Simulation summary

1. Y2NiGe3 (P6/mmm), -1.5% biaxial strain in the (11-20) plane: PBEsol cell volume per atom 18.7 Å^3/atom